Relaxed structures from a DFT study of HfCp(NMe2)3 adsorbed on Ge(100)-(2×1), with one OH and one H on each dimer, and every OH on the same side of the row

They can include metastable forms and reference structures, such as a clean host or a free molecule. Learned potentials proposed many of the starting structures, and made any amorphous part.

A slab (C11Ge56H47HfN3O4), relaxed in r2SCAN+rVV10 with the first 32 atoms held:
122
Lattice="11.3135 0 0 0 11.3135 0 0 0 35" pbc="T T F"
H 3.679 0.85 5.012
H 9.329 0.845 5
H 4.81 1.982 5.005
H 10.466 1.981 5.005
H 0.845 3.673 5
H 6.507 3.678 5.011
H 1.98 4.81 5.005
H 7.639 4.811 5.005
H 3.673 6.502 5
H 9.335 6.507 5.012
H 4.809 7.638 5.005
H 10.467 7.639 5.005
H 0.85 9.335 5.012
H 6.502 9.33 5
H 1.982 10.467 5.005
H 7.637 10.466 5.005
Ge 2.828 0 5.94
Ge 8.485 0 5.94
Ge 0 2.828 5.94
Ge 5.657 2.828 5.94
Ge 2.828 5.657 5.94
Ge 8.485 5.657 5.94
Ge 0 8.485 5.94
Ge 5.657 8.485 5.94
Ge 1.414 1.414 7.354
Ge 7.071 1.414 7.354
Ge 4.243 4.243 7.354
Ge 9.899 4.243 7.354
Ge 1.414 7.071 7.354
Ge 7.071 7.071 7.354
Ge 4.243 9.899 7.354
Ge 9.899 9.899 7.354
Ge 11.293 0.018 8.757
Ge 8.495 2.811 8.762
Ge 2.806 2.85 8.759
Ge 0.018 5.645 8.762
Ge 5.638 5.68 8.759
Ge 2.852 8.457 8.76
Ge 8.463 8.506 8.763
Ge 5.683 11.294 8.76
Ge 4.252 1.423 10.085
Ge 7.065 4.251 10.101
Ge 9.897 7.076 10.103
Ge 1.409 9.886 10.084
Ge 9.887 1.404 10.239
Ge 1.414 4.25 10.244
Ge 4.255 7.073 10.255
Ge 7.071 9.898 10.255
Ge 2.858 11.282 11.422
Ge 5.64 2.848 11.474
Ge 8.494 5.65 11.472
Ge 11.303 8.497 11.478
Ge 11.296 2.828 11.671
Ge 2.838 5.658 11.701
Ge 5.675 8.478 11.724
Ge 8.484 11.308 11.716
Ge 1.485 1.328 12.904
Ge 6.995 1.5 12.995
Ge 9.829 4.293 13.015
Ge 7.168 6.991 13.032
Ge 1.351 7.14 12.991
Ge 4.18 9.968 13.019
Ge 4.304 4.193 13.052
Ge 9.948 9.819 13.059
Ge 5.131 0.548 14.246
Ge 3.322 2.259 14.197
Ge 0.564 10.81 14.21
Ge 7.963 3.334 14.285
Ge 6.188 5.146 14.321
Ge 10.84 6.136 14.255
Ge 9.067 7.893 14.319
Ge 2.3 9.002 14.255
H 5.395 7.907 15.258
H 6.467 9.327 15.353
H 5.463 0.289 15.723
H 8.364 2.887 15.703
H 11.22 5.769 15.701
H 2.612 8.642 15.719
O 0.341 0.207 15.862
O 2.795 2.553 15.907
O 5.704 5.656 15.927
C 5.759 8.696 15.92
O 8.851 8.256 16.041
H 2.079 1.937 16.119
H 4.909 9.349 16.169
H 7.931 8.052 16.402
H 11.17 10.925 16.445
H 3.167 6.021 16.49
H 8.617 5.023 16.833
H 2.124 4.658 16.941
H 4.33 3.983 16.971
N 6.373 8.133 17.104
C 2.893 5.344 17.303
H 7.447 9.903 17.554
N 4.086 4.594 17.748
C 8.148 5.114 17.801
H 3.854 8.431 17.783
Hf 5.877 6.193 17.854
H 7.002 3.217 17.993
C 6.719 9.219 18.015
H 2.512 5.925 18.139
H 5.836 9.814 18.286
C 7.293 4.17 18.41
H 8.821 7.126 18.447
H 2.845 3.133 18.653
C 8.252 6.234 18.659
C 3.721 8.179 18.837
C 3.733 3.729 18.881
H 7.152 8.832 18.938
H 2.659 7.916 18.977
H 4.559 3.055 19.101
N 4.608 7.11 19.248
H 3.89 9.094 19.426
C 6.87 4.707 19.652
H 3.535 4.346 19.757
C 7.467 5.98 19.806
H 6.212 4.226 20.358
H 7.325 6.651 20.639
C 4.36 6.823 20.642
H 3.312 6.525 20.824
H 4.997 6.021 21.014
H 4.536 7.711 21.272

A slab (C11Ge56H47HfN3O4), relaxed in r2SCAN+rVV10 with the first 32 atoms held:
122
Lattice="11.3135 0 0 0 11.3135 0 0 0 35" pbc="T T F"
H 3.679 0.85 5.012
H 9.329 0.845 5
H 4.81 1.982 5.005
H 10.466 1.981 5.005
H 0.845 3.673 5
H 6.507 3.678 5.011
H 1.98 4.81 5.005
H 7.639 4.811 5.005
H 3.673 6.502 5
H 9.335 6.507 5.012
H 4.809 7.638 5.005
H 10.467 7.639 5.005
H 0.85 9.335 5.012
H 6.502 9.33 5
H 1.982 10.467 5.005
H 7.637 10.466 5.005
Ge 2.828 0 5.94
Ge 8.485 0 5.94
Ge 0 2.828 5.94
Ge 5.657 2.828 5.94
Ge 2.828 5.657 5.94
Ge 8.485 5.657 5.94
Ge 0 8.485 5.94
Ge 5.657 8.485 5.94
Ge 1.414 1.414 7.354
Ge 7.071 1.414 7.354
Ge 4.243 4.243 7.354
Ge 9.899 4.243 7.354
Ge 1.414 7.071 7.354
Ge 7.071 7.071 7.354
Ge 4.243 9.899 7.354
Ge 9.899 9.899 7.354
Ge 11.293 0.02 8.752
Ge 8.491 2.821 8.767
Ge 2.809 2.854 8.751
Ge 0.011 5.645 8.772
Ge 5.637 5.679 8.761
Ge 2.865 8.447 8.759
Ge 8.464 8.501 8.756
Ge 5.68 11.293 8.766
Ge 4.258 1.444 10.084
Ge 7.059 4.263 10.116
Ge 9.87 7.068 10.115
Ge 1.421 9.886 10.062
Ge 9.893 1.413 10.228
Ge 1.431 4.252 10.241
Ge 7.069 9.874 10.249
Ge 4.26 7.06 10.272
Ge 0.01 8.482 11.442
Ge 2.86 11.294 11.399
Ge 5.654 2.848 11.493
Ge 8.462 5.661 11.521
Ge 11.308 2.842 11.656
Ge 2.858 5.634 11.732
Ge 5.69 8.451 11.749
Ge 8.472 11.31 11.674
Ge 1.483 1.327 12.889
Ge 7.028 1.499 12.981
Ge 9.82 4.275 12.998
Ge 1.359 7.141 12.986
Ge 9.963 9.833 12.974
Ge 4.191 9.98 12.979
Ge 4.326 4.158 13.108
Ge 7.134 6.961 13.159
Ge 5.159 0.536 14.221
Ge 3.317 2.218 14.21
Ge 10.829 6.131 14.23
Ge 2.299 9.04 14.203
Ge 0.539 10.813 14.179
Ge 7.978 3.326 14.274
Ge 9.109 7.942 14.258
Ge 6.003 5.241 14.585
H 4.183 7.128 14.787
O 4.664 6.525 15.366
H 8.639 2.655 15.507
H 2.702 8.675 15.635
H 5.508 0.255 15.69
H 11.149 5.806 15.703
H 5.626 9.22 15.691
O 0.268 0.133 15.853
O 2.77 2.509 15.911
O 8.914 8.51 15.979
H 2.005 1.95 16.104
H 2.224 4.968 16.147
H 10.863 10.977 16.292
H 8.275 4.728 16.448
H 6.602 2.915 16.485
H 4.875 3.319 16.612
N 6.159 5.007 16.577
H 9.417 7.937 16.567
H 6.467 8.015 16.658
C 5.797 8.885 16.726
H 7.747 6.388 16.791
C 5.877 3.604 16.933
H 1.593 7.471 16.931
H 3.635 10.387 16.877
C 7.538 5.335 16.985
C 2.377 5.399 17.125
H 6.38 9.658 17.244
N 4.563 8.567 17.416
C 2.047 6.705 17.542
Hf 4.569 6.553 17.563
C 3.809 9.746 17.753
H 5.947 3.482 18.017
H 7.661 5.153 18.052
H 3.317 3.708 18.215
C 2.979 4.732 18.223
H 2.836 9.48 18.165
H 4.34 10.361 18.496
C 2.445 6.85 18.894
H 6.461 8.524 19.125
N 5.869 6.506 19.197
C 3.003 5.626 19.317
H 7.778 7.393 19.494
H 2.349 7.737 19.501
C 6.703 7.6 19.645
H 5.481 4.512 19.779
H 7.14 5.044 20.079
C 6.086 5.373 20.068
H 3.404 5.427 20.297
H 6.572 7.781 20.724
H 5.833 5.616 21.114

A slab (C11Ge56H47HfN3O4), relaxed in r2SCAN+rVV10 with the first 32 atoms held:
122
Lattice="11.3135 0 0 0 11.3135 0 0 0 35" pbc="T T F"
H 3.679 0.85 5.012
H 9.329 0.845 5
H 4.81 1.982 5.005
H 10.466 1.981 5.005
H 0.845 3.673 5
H 6.507 3.678 5.011
H 1.98 4.81 5.005
H 7.639 4.811 5.005
H 3.673 6.502 5
H 9.335 6.507 5.012
H 4.809 7.638 5.005
H 10.467 7.639 5.005
H 0.85 9.335 5.012
H 6.502 9.33 5
H 1.982 10.467 5.005
H 7.637 10.466 5.005
Ge 2.828 0 5.94
Ge 8.485 0 5.94
Ge 0 2.828 5.94
Ge 5.657 2.828 5.94
Ge 2.828 5.657 5.94
Ge 8.485 5.657 5.94
Ge 0 8.485 5.94
Ge 5.657 8.485 5.94
Ge 1.414 1.414 7.354
Ge 7.071 1.414 7.354
Ge 4.243 4.243 7.354
Ge 9.899 4.243 7.354
Ge 1.414 7.071 7.354
Ge 7.071 7.071 7.354
Ge 4.243 9.899 7.354
Ge 9.899 9.899 7.354
Ge 11.291 0.017 8.762
Ge 8.493 2.801 8.761
Ge 2.812 2.853 8.759
Ge 0.033 5.644 8.758
Ge 5.633 5.675 8.763
Ge 2.84 8.454 8.762
Ge 8.466 8.509 8.758
Ge 5.683 11.305 8.761
Ge 4.261 1.439 10.096
Ge 7.051 4.225 10.098
Ge 9.919 7.088 10.082
Ge 1.399 9.881 10.095
Ge 9.886 1.403 10.247
Ge 1.432 4.256 10.249
Ge 7.074 9.905 10.245
Ge 4.229 7.056 10.255
Ge 8.526 5.626 11.397
Ge 2.87 11.279 11.405
Ge 5.626 2.86 11.531
Ge 11.292 8.499 11.511
Ge 0.002 2.833 11.659
Ge 5.655 8.48 11.674
Ge 8.475 11.31 11.729
Ge 2.836 5.649 11.757
Ge 1.51 1.331 12.877
Ge 7.168 6.972 12.882
Ge 6.987 1.486 13.029
Ge 9.849 4.309 12.979
Ge 1.331 7.143 13.04
Ge 4.19 9.966 12.999
Ge 9.931 9.833 13.1
Ge 4.304 4.196 13.164
Ge 0.582 10.832 14.199
Ge 5.136 0.501 14.291
Ge 3.303 2.225 14.268
Ge 8.012 3.333 14.252
Ge 6.303 5.179 14.279
Ge 10.781 6.159 14.279
Ge 8.956 7.891 14.265
Ge 2.316 9.023 14.253
H 5.486 0.106 15.736
H 8.444 2.957 15.679
H 11.123 5.755 15.722
H 2.667 8.74 15.721
O 0.409 0.292 15.836
O 2.621 2.476 15.918
O 6.243 5.988 15.868
O 8.333 8.187 15.921
H 1.897 1.842 16.052
H 2.758 4.884 16.121
H 7.623 7.537 16.08
H 3.992 6.086 16.548
H 2.295 6.567 16.469
H 0.037 11.009 16.494
H 6.074 2.822 16.658
H 6.057 5.378 16.667
C 2.97 5.75 16.763
H 5.329 8.682 17.077
H 4.438 3.095 17.288
C 5.497 3.116 17.55
H 7.948 4.17 17.571
H 3.716 8.16 17.591
H 1.191 4.098 17.786
N 5.894 4.436 18.019
C 4.692 8.484 17.953
N 2.794 5.404 18.17
H 0.718 5.759 18.17
H 5.678 2.334 18.305
C 7.297 4.447 18.412
C 1.44 4.966 18.413
H 4.549 9.44 18.48
H 7.599 5.447 18.735
H 7.252 8.231 18.662
N 5.278 7.486 18.827
Hf 4.546 5.608 19.146
H 7.505 3.74 19.23
C 6.495 7.996 19.426
H 1.298 4.691 19.457
H 6.308 8.92 19.995
H 6.936 7.27 20.113
H 2.859 3.304 20.591
H 5.518 3.009 20.701
C 3.566 4.056 20.909
C 4.966 3.9 20.958
C 3.257 5.383 21.298
H 2.272 5.82 21.349
C 5.527 5.129 21.387
H 6.581 5.327 21.523
C 4.47 6.043 21.605
H 4.573 7.069 21.925

A slab (C11Ge56H47HfN3O4), relaxed in r2SCAN+rVV10 with the first 32 atoms held:
122
Lattice="11.3135 0 0 0 11.3135 0 0 0 35" pbc="T T F"
H 3.679 0.85 5.012
H 9.329 0.845 5
H 4.81 1.982 5.005
H 10.466 1.981 5.005
H 0.845 3.673 5
H 6.507 3.678 5.011
H 1.98 4.81 5.005
H 7.639 4.811 5.005
H 3.673 6.502 5
H 9.335 6.507 5.012
H 4.809 7.638 5.005
H 10.467 7.639 5.005
H 0.85 9.335 5.012
H 6.502 9.33 5
H 1.982 10.467 5.005
H 7.637 10.466 5.005
Ge 2.828 0 5.94
Ge 8.485 0 5.94
Ge 0 2.828 5.94
Ge 5.657 2.828 5.94
Ge 2.828 5.657 5.94
Ge 8.485 5.657 5.94
Ge 0 8.485 5.94
Ge 5.657 8.485 5.94
Ge 1.414 1.414 7.354
Ge 7.071 1.414 7.354
Ge 4.243 4.243 7.354
Ge 9.899 4.243 7.354
Ge 1.414 7.071 7.354
Ge 7.071 7.071 7.354
Ge 4.243 9.899 7.354
Ge 9.899 9.899 7.354
Ge 11.291 0.016 8.762
Ge 8.493 2.8 8.76
Ge 2.812 2.853 8.761
Ge 0.034 5.644 8.758
Ge 5.631 5.676 8.762
Ge 2.839 8.454 8.761
Ge 8.467 8.51 8.76
Ge 5.683 11.306 8.761
Ge 4.262 1.44 10.098
Ge 7.048 4.224 10.094
Ge 9.922 7.089 10.083
Ge 1.4 9.881 10.096
Ge 9.886 1.404 10.246
Ge 7.075 9.909 10.245
Ge 1.432 4.256 10.252
Ge 4.226 7.057 10.255
Ge 8.524 5.623 11.388
Ge 2.868 11.28 11.406
Ge 5.628 2.862 11.533
Ge 11.297 8.498 11.516
Ge 8.475 0.002 11.731
Ge 0.001 2.832 11.66
Ge 5.652 8.484 11.668
Ge 2.834 5.651 11.761
Ge 1.51 1.331 12.88
Ge 7.165 6.972 12.867
Ge 6.988 1.491 13.036
Ge 9.843 4.31 12.974
Ge 4.19 9.969 12.998
Ge 1.333 7.142 13.054
Ge 9.933 9.837 13.098
Ge 4.301 4.196 13.165
Ge 8.952 7.893 14.247
Ge 0.583 10.832 14.205
Ge 5.137 0.502 14.294
Ge 3.304 2.224 14.272
Ge 8.011 3.341 14.261
Ge 6.3 5.184 14.272
Ge 10.767 6.16 14.274
Ge 2.323 9.025 14.264
H 5.486 0.106 15.738
H 8.438 2.984 15.694
H 11.069 5.75 15.723
H 2.696 8.748 15.73
O 0.401 0.294 15.839
O 6.236 6.032 15.845
O 2.626 2.475 15.921
O 8.319 8.175 15.903
H 2.438 4.935 15.97
H 7.603 7.525 16.036
H 1.902 1.842 16.059
H 3.664 6.184 16.244
H 1.944 6.58 16.429
H 11.301 11.028 16.488
H 6.085 3.093 16.646
C 2.7 5.799 16.598
H 6.068 5.476 16.684
H 5.065 8.149 16.851
H 4.405 3.413 17.137
C 5.433 3.36 17.495
H 7.925 4.314 17.773
H 1.241 3.97 17.872
C 5.026 8.124 17.93
N 2.767 5.414 17.995
N 5.849 4.622 18.099
H 5.502 2.522 18.206
H 0.687 5.591 18.324
C 1.507 4.867 18.449
H 2.9 8.603 18.383
H 7.127 7.618 18.458
C 7.217 4.509 18.592
C 3.892 8.365 18.738
C 6.118 7.825 18.784
Hf 4.448 5.926 18.995
H 7.533 5.426 19.092
H 7.316 3.684 19.311
H 1.562 4.599 19.505
H 3.847 3.384 19.705
C 5.658 7.877 20.117
C 4.278 8.2 20.089
C 3.928 3.709 20.748
N 4.157 5.146 20.841
H 3.628 8.302 20.945
H 6.247 7.684 21.001
H 4.743 3.136 21.213
H 2.991 3.423 21.246
C 4.202 5.564 22.221
H 4.401 6.631 22.301
H 3.252 5.355 22.733
H 4.988 5.03 22.775

A slab (C11Ge56H47HfN3O4), relaxed in r2SCAN+rVV10 with the first 32 atoms held:
122
Lattice="11.3135 0 0 0 11.3135 0 0 0 35" pbc="T T F"
H 3.679 0.85 5.012
H 9.329 0.845 5
H 4.81 1.982 5.005
H 10.466 1.981 5.005
H 0.845 3.673 5
H 6.507 3.678 5.011
H 1.98 4.81 5.005
H 7.639 4.811 5.005
H 3.673 6.502 5
H 9.335 6.507 5.012
H 4.809 7.638 5.005
H 10.467 7.639 5.005
H 0.85 9.335 5.012
H 6.502 9.33 5
H 1.982 10.467 5.005
H 7.637 10.466 5.005
Ge 2.828 0 5.94
Ge 8.485 0 5.94
Ge 0 2.828 5.94
Ge 5.657 2.828 5.94
Ge 2.828 5.657 5.94
Ge 8.485 5.657 5.94
Ge 0 8.485 5.94
Ge 5.657 8.485 5.94
Ge 1.414 1.414 7.354
Ge 7.071 1.414 7.354
Ge 4.243 4.243 7.354
Ge 9.899 4.243 7.354
Ge 1.414 7.071 7.354
Ge 7.071 7.071 7.354
Ge 4.243 9.899 7.354
Ge 9.899 9.899 7.354
Ge 11.294 0.018 8.757
Ge 2.807 2.849 8.758
Ge 8.496 2.81 8.762
Ge 0.018 5.644 8.761
Ge 5.639 5.679 8.759
Ge 2.853 8.456 8.759
Ge 8.464 8.505 8.763
Ge 5.683 11.293 8.76
Ge 4.252 1.421 10.086
Ge 7.066 4.25 10.101
Ge 9.897 7.075 10.102
Ge 1.411 9.885 10.082
Ge 9.889 1.403 10.238
Ge 1.415 4.248 10.244
Ge 4.256 7.071 10.255
Ge 7.071 9.896 10.255
Ge 2.859 11.28 11.425
Ge 5.642 2.845 11.473
Ge 8.495 5.65 11.473
Ge 11.307 8.495 11.475
Ge 11.299 2.826 11.672
Ge 2.839 5.656 11.702
Ge 5.676 8.475 11.724
Ge 8.486 11.306 11.713
Ge 1.486 1.325 12.908
Ge 6.996 1.496 12.992
Ge 9.832 4.292 13.013
Ge 7.168 6.99 13.034
Ge 1.353 7.139 12.991
Ge 4.181 9.964 13.021
Ge 4.307 4.19 13.052
Ge 9.951 9.817 13.053
Ge 5.135 0.543 14.246
Ge 3.327 2.256 14.197
Ge 0.564 10.806 14.211
Ge 7.968 3.328 14.279
Ge 6.192 5.139 14.319
Ge 10.841 6.136 14.254
Ge 9.069 7.896 14.315
Ge 2.302 8.999 14.258
H 5.385 7.895 15.284
H 6.45 9.32 15.378
H 5.468 0.283 15.723
H 8.372 2.877 15.695
H 11.224 5.77 15.7
H 2.614 8.638 15.722
O 0.329 0.2 15.863
O 2.803 2.547 15.909
O 5.712 5.642 15.929
C 5.753 8.68 15.948
O 8.854 8.272 16.034
H 2.082 1.938 16.119
H 4.901 9.326 16.213
H 7.939 8.052 16.401
H 11.147 10.919 16.438
H 3.187 5.984 16.556
H 8.665 5.047 16.761
H 4.375 3.949 16.983
H 2.164 4.61 17.014
N 6.386 8.111 17.119
C 2.937 5.295 17.367
H 7.451 9.883 17.575
C 8.213 5.114 17.739
N 4.145 4.547 17.773
H 7.099 3.197 17.919
Hf 5.928 6.158 17.858
H 3.886 8.381 17.865
C 6.735 9.189 18.037
H 2.573 5.863 18.22
C 7.385 4.147 18.348
H 5.851 9.775 18.327
H 8.871 7.123 18.406
C 8.319 6.22 18.614
H 2.94 3.057 18.681
C 3.824 3.664 18.902
C 3.777 8.111 18.917
H 7.183 8.796 18.95
H 4.663 3 19.102
H 2.721 7.835 19.076
N 4.683 7.043 19.291
H 3.951 9.017 19.517
C 6.98 4.656 19.607
H 3.629 4.27 19.787
C 7.562 5.934 19.773
H 6.344 4.152 20.319
H 7.426 6.589 20.62
C 4.464 6.726 20.684
H 3.422 6.417 20.88
H 5.114 5.921 21.026
H 4.647 7.603 21.328

A slab (C11Ge56H47HfN3O4), relaxed in r2SCAN+rVV10 with the first 32 atoms held:
122
Lattice="11.3135 0 0 0 11.3135 0 0 0 35" pbc="T T F"
H 3.679 0.85 5.012
H 9.329 0.845 5
H 4.81 1.982 5.005
H 10.466 1.981 5.005
H 0.845 3.673 5
H 6.507 3.678 5.011
H 1.98 4.81 5.005
H 7.639 4.811 5.005
H 3.673 6.502 5
H 9.335 6.507 5.012
H 4.809 7.638 5.005
H 10.467 7.639 5.005
H 0.85 9.335 5.012
H 6.502 9.33 5
H 1.982 10.467 5.005
H 7.637 10.466 5.005
Ge 2.828 0 5.94
Ge 8.485 0 5.94
Ge 0 2.828 5.94
Ge 5.657 2.828 5.94
Ge 2.828 5.657 5.94
Ge 8.485 5.657 5.94
Ge 0 8.485 5.94
Ge 5.657 8.485 5.94
Ge 1.414 1.414 7.354
Ge 7.071 1.414 7.354
Ge 4.243 4.243 7.354
Ge 9.899 4.243 7.354
Ge 1.414 7.071 7.354
Ge 7.071 7.071 7.354
Ge 4.243 9.899 7.354
Ge 9.899 9.899 7.354
Ge 11.294 0.016 8.76
Ge 8.502 2.808 8.763
Ge 2.81 2.851 8.753
Ge 0.016 5.646 8.762
Ge 5.636 5.679 8.76
Ge 2.847 8.464 8.767
Ge 8.463 8.508 8.758
Ge 5.682 11.288 8.759
Ge 4.249 1.418 10.078
Ge 7.069 4.249 10.096
Ge 9.894 7.083 10.098
Ge 1.406 9.893 10.104
Ge 9.893 1.4 10.245
Ge 1.425 4.253 10.237
Ge 4.254 7.075 10.257
Ge 7.068 9.887 10.255
Ge 2.85 11.307 11.441
Ge 5.654 2.826 11.458
Ge 8.482 5.667 11.463
Ge 11.299 8.489 11.491
Ge 0.004 2.832 11.662
Ge 2.84 5.662 11.706
Ge 5.672 8.472 11.735
Ge 8.485 11.29 11.711
Ge 1.489 1.355 12.951
Ge 7.004 1.479 12.989
Ge 4.324 4.177 13.018
Ge 9.853 4.317 12.962
Ge 1.351 7.139 13.013
Ge 4.179 9.981 13.015
Ge 7.154 6.976 13.059
Ge 9.933 9.804 13.069
Ge 3.353 2.291 14.228
Ge 8.034 3.311 14.224
Ge 2.287 9.037 14.239
Ge 0.536 10.819 14.209
Ge 5.14 0.541 14.263
Ge 6.214 5.065 14.306
Ge 10.831 6.132 14.268
Ge 9.043 7.882 14.348
H 5.272 7.807 15.26
H 6.396 9.175 15.426
H 8.527 2.89 15.617
H 5.482 0.237 15.732
H 11.207 5.722 15.702
H 2.59 8.749 15.713
O 0.284 0.154 15.881
O 2.906 2.707 15.944
O 5.713 5.371 15.962
C 5.663 8.548 15.964
O 8.761 8.233 16.061
H 2.191 2.122 16.229
H 4.831 9.222 16.229
H 7.869 7.925 16.417
H 11.099 10.847 16.426
H 2.567 6.657 16.474
H 6.977 3.467 16.909
N 6.25 7.905 17.122
H 4.58 3.279 17.194
H 6.48 1.878 17.533
H 8.096 5.718 17.529
C 2.932 6.621 17.491
C 6.513 2.954 17.746
H 7.281 9.665 17.691
Hf 5.354 6.042 17.784
H 3.628 8.703 17.871
N 5.178 3.51 17.989
H 2.58 4.505 18.018
C 6.58 8.927 18.107
C 3.496 7.692 18.224
C 2.942 5.477 18.316
H 5.69 9.487 18.445
H 7.126 3.117 18.634
C 8.139 5.793 18.621
H 8.729 6.692 18.85
H 8.7 4.922 18.99
H 7.044 8.473 18.984
H 4.694 1.758 19.093
C 4.61 2.848 19.171
N 6.805 5.859 19.203
H 3.56 3.104 19.29
C 3.856 7.209 19.5
C 3.519 5.838 19.557
H 5.157 3.174 20.058
H 4.333 7.783 20.281
H 3.676 5.185 20.401
C 6.879 5.871 20.643
H 7.367 4.964 21.032
H 7.467 6.727 21.012
H 5.885 5.933 21.085

A slab (C11Ge56H47HfN3O4), relaxed in r2SCAN+rVV10 with the first 32 atoms held:
122
Lattice="11.3135 0 0 0 11.3135 0 0 0 35" pbc="T T F"
H 3.679 0.85 5.012
H 9.329 0.845 5
H 4.81 1.982 5.005
H 10.466 1.981 5.005
H 0.845 3.673 5
H 6.507 3.678 5.011
H 1.98 4.81 5.005
H 7.639 4.811 5.005
H 3.673 6.502 5
H 9.335 6.507 5.012
H 4.809 7.638 5.005
H 10.467 7.639 5.005
H 0.85 9.335 5.012
H 6.502 9.33 5
H 1.982 10.467 5.005
H 7.637 10.466 5.005
Ge 2.828 0 5.94
Ge 8.485 0 5.94
Ge 0 2.828 5.94
Ge 5.657 2.828 5.94
Ge 2.828 5.657 5.94
Ge 8.485 5.657 5.94
Ge 0 8.485 5.94
Ge 5.657 8.485 5.94
Ge 1.414 1.414 7.354
Ge 7.071 1.414 7.354
Ge 4.243 4.243 7.354
Ge 9.899 4.243 7.354
Ge 1.414 7.071 7.354
Ge 7.071 7.071 7.354
Ge 4.243 9.899 7.354
Ge 9.899 9.899 7.354
Ge 11.293 0.018 8.758
Ge 8.495 2.81 8.763
Ge 2.806 2.851 8.758
Ge 0.017 5.646 8.762
Ge 5.638 5.68 8.759
Ge 2.851 8.457 8.76
Ge 8.463 8.506 8.764
Ge 5.683 11.294 8.76
Ge 4.252 1.422 10.084
Ge 7.064 4.251 10.101
Ge 9.896 7.076 10.104
Ge 1.407 9.885 10.085
Ge 9.886 1.403 10.239
Ge 1.413 4.25 10.244
Ge 4.255 7.072 10.255
Ge 7.071 9.898 10.256
Ge 2.859 11.281 11.421
Ge 5.64 2.847 11.474
Ge 8.494 5.649 11.472
Ge 11.301 8.497 11.482
Ge 11.296 2.828 11.671
Ge 2.837 5.657 11.702
Ge 5.676 8.476 11.724
Ge 8.485 11.307 11.718
Ge 1.485 1.327 12.902
Ge 6.995 1.5 12.995
Ge 9.829 4.292 13.015
Ge 7.167 6.99 13.032
Ge 1.351 7.139 12.993
Ge 4.181 9.967 13.019
Ge 4.304 4.192 13.052
Ge 9.945 9.818 13.067
Ge 5.132 0.547 14.245
Ge 3.322 2.257 14.196
Ge 0.566 10.81 14.21
Ge 7.964 3.333 14.286
Ge 6.188 5.144 14.32
Ge 10.839 6.135 14.255
Ge 9.065 7.888 14.326
Ge 2.301 9.002 14.255
H 5.405 7.915 15.258
H 6.481 9.329 15.367
H 5.464 0.289 15.723
H 8.365 2.886 15.703
H 11.215 5.767 15.702
H 2.613 8.645 15.718
O 0.352 0.213 15.863
O 2.79 2.547 15.906
O 5.705 5.657 15.924
C 5.765 8.699 15.926
H 2.078 1.926 16.116
O 8.85 8.229 16.052
H 4.916 9.355 16.17
H 3.198 6.035 16.32
H 7.927 8.034 16.413
H 11.189 10.931 16.452
H 2.085 4.735 16.791
H 8.56 4.972 16.89
H 4.264 3.994 16.964
N 6.368 8.129 17.112
C 2.86 5.414 17.153
H 7.45 9.889 17.574
N 4.002 4.649 17.697
H 3.823 8.447 17.746
C 8.075 5.073 17.849
H 2.457 6.051 17.937
Hf 5.826 6.197 17.856
H 6.888 3.2 18.021
C 6.716 9.208 18.029
H 5.836 9.807 18.3
C 7.19 4.148 18.443
H 8.774 7.074 18.504
H 2.665 3.272 18.597
C 8.184 6.193 18.706
C 3.558 3.851 18.848
C 3.682 8.212 18.803
H 2.615 7.968 18.944
H 7.145 8.815 18.952
H 4.348 3.162 19.144
N 4.551 7.134 19.232
H 3.864 9.133 19.379
H 3.334 4.517 19.68
C 6.752 4.697 19.674
C 7.371 5.957 19.838
H 6.07 4.23 20.369
C 4.296 6.878 20.632
H 7.226 6.633 20.667
H 3.239 6.622 20.82
H 4.903 6.058 21.014
H 4.508 7.768 21.248

The free adsorbate (C11H23HfN3), relaxed in r2SCAN+rVV10:
38
C11H23HfN3
Hf -0.314 -0.074 0.024
C -2.483 -1.136 -0.832
C -2.058 -1.914 0.273
C -2.13 -1.107 1.429
C -2.601 0.172 1.038
C -2.826 0.149 -0.357
H -2.538 -1.461 -1.86
H -1.718 -2.938 0.236
H -1.862 -1.402 2.432
H -2.756 1.014 1.697
H -3.172 0.974 -0.96
C 2.264 -1.267 -0.952
N 0.818 -1.399 -1.05
C 0.494 -2.513 -1.914
H 2.716 -1.074 -1.936
H 2.539 -0.446 -0.287
H 2.724 -2.187 -0.561
H -0.582 -2.651 -2.001
H 0.895 -2.364 -2.928
H 0.927 -3.453 -1.537
C 1.361 1.451 2.225
N 0.853 0.215 1.675
C 1.174 -0.912 2.524
H 1.131 2.285 1.561
H 0.931 1.67 3.215
H 2.454 1.412 2.355
H 0.724 -0.824 3.526
H 0.822 -1.849 2.081
H 2.261 -1.01 2.665
C -0.9 2.919 -0.636
N -0.105 1.738 -0.89
C 0.876 2 -1.926
H -1.455 3.241 -1.531
H -1.623 2.746 0.164
H -0.268 3.766 -0.329
H 1.469 1.11 -2.136
H 1.563 2.807 -1.63
H 0.396 2.313 -2.866
